Computed values

Task: estimate the DFT-HSE06 result for the boron-lithium pair (B$_{Mg}$–Li$_{Mg}$) in rock-salt magnesium oxide (charge -1, spin 1/2, about Cs symmetry, nucleus: Li with 6 O at 2.06 to 2.18 Å and 1 B at 2.50 Å, part of the defect, 2.5 Å from the atom with the most spin).
Answer: contact hyperfine coupling to the lithium-7 nucleus 3.10 MHz, anisotropic ⁷Li hyperfine constant b (A∥ = a + 2b) 0.87 MHz, C$_{Q}$(⁷Li) 0.02 MHz and site spin magnetisation (Voronoi-cell integration) 0.004 electrons

Q: What does DD-PBE0 on HSE06 geometries give for the lithium-zinc pair (Li$_{Ga}$–Zn$_{Ga}$) in monoclinic gallium oxide (charge 0, spin 1/2, on the Ga site with 4 O at a mean 1.84 Å and the Ga site with 4 O at a mean 1.84 Å, about C1 symmetry, nucleus: Li with 4 O at 1.85 to 2.11 Å, part of the defect, 1.93 Å from the atom with the most spin)?
A: The contact hyperfine coupling to the lithium-7 nucleus is -2.93 MHz, the anisotropic ⁷Li hyperfine constant b (A∥ = a + 2b) is 2.44 MHz, the C$_{Q}$(⁷Li) is 0.28 MHz and the site spin magnetisation (Voronoi-cell integration) is -0.003 electrons.

Task: estimate the DD-PBE0 on HSE06 geometries result for the indium-lithium pair (In$_{Ga}$–Li$_{Ga}$) in α-gallium nitride (charge -1, spin 1/2, about Cs symmetry, nucleus: Li with 4 N at 1.95 to 2.36 Å, part of the defect, 2.36 Å from the atom with the most spin).
Answer: contact hyperfine coupling to the lithium-7 nucleus -7.07 MHz, anisotropic ⁷Li hyperfine constant b (A∥ = a + 2b) 2.55 MHz, C$_{Q}$(⁷Li) -0.37 MHz and site spin magnetisation (Voronoi-cell integration) 0.019 electrons